DFT results

BaLaCu2Si2 (P-3m1)
functional: r2SCAN
real part ε_1 of the complex permittivity for 633 nm light: -2.6
imaginary part of the dielectric function at 633 nm: 8.4

rhombohedral PtSnSi (platinum tin silicide) (R3̄m)
functional: r2SCAN
real part ε_1 of the complex permittivity for 633 nm light: -14
imaginary part of the dielectric function at 633 nm: 13

rhombohedral Mg₂Rh₃In₂ intermetallic (R3̄m)
functional: r2SCAN
real part ε_1 of the complex permittivity for 633 nm light: -8.6
imaginary part of the dielectric function at 633 nm: 15

trigonal HfTi₃As₄ (hafnium titanium arsenide) (P3m1)
functional: r2SCAN
real part ε_1 of the complex permittivity for 633 nm light: 2.1
imaginary part of the dielectric function at 633 nm: 16

Ir2CuSn4 (R-3m)
functional: r2SCAN
real part ε_1 of the complex permittivity for 633 nm light: -0.78
imaginary part of the dielectric function at 633 nm: 17

cubic Y₄RhIn intermetallic (F4̄3m)
functional: r2SCAN
real part ε_1 of the complex permittivity for 633 nm light: 5.6
imaginary part of the dielectric function at 633 nm: 16

hexagonal CaMgNi₃B (calcium magnesium nickel boride) (P6/mmm)
functional: r2SCAN
real part ε_1 of the complex permittivity for 633 nm light: -4.0
imaginary part of the dielectric function at 633 nm: 18

ScGeTe3 (P21/m)
functional: r2SCAN+rVV10
real part ε_1 of the complex permittivity for 633 nm light: 13
imaginary part of the dielectric function at 633 nm: 11

tetragonal AgAu₂Bi intermetallic (P4/mmm)
functional: r2SCAN
real part ε_1 of the complex permittivity for 633 nm light: -8.9
imaginary part of the dielectric function at 633 nm: 20

cubic MnNi₄Au intermetallic (F4̄3m)
functional: r2SCAN
real part ε_1 of the complex permittivity for 633 nm light: -7.8
imaginary part of the dielectric function at 633 nm: 19

As (P-3m1)
functional: r2SCAN+rVV10
real part ε_1 of the complex permittivity for 633 nm light: 14
imaginary part of the dielectric function at 633 nm: 3.7

Ca2MgAg3Ga4 (P-4m2)
functional: r2SCAN
real part ε_1 of the complex permittivity for 633 nm light: -15
imaginary part of the dielectric function at 633 nm: 7.3